1. w-AlN, Si_Al-v_N associate, charge -3, spin 1/2, about Cs symmetry, nucleus: N with 3 Al at 1.80 to 1.82 Å, 2.66 Å from the atom with the most spin, mean of 2 alike: HSE06 principal ¹⁴N hyperfine value (smallest in size) 22.5 MHz, principal ¹⁴N hyperfine value (middle in size) 22.6 MHz, principal ¹⁴N hyperfine value (largest in size) 36.1 MHz, core-polarization part of the isotropic ¹⁴N hyperfine coupling -4.15 MHz